Calculated properties

1. interstitial H in a stack of amorphous HfO2 between TiN(111) electrodes with 5.2 more O per nm², 0.9 Å from the electrode's outer plane at interface 1, 8.6×10¹³ per cm²: LAK (remark: one site in one model; includes a wider rearrangement of the stack; not checked against measurements) formation energy at the electrode's Fermi level (against H2 molecules) -0.68 eV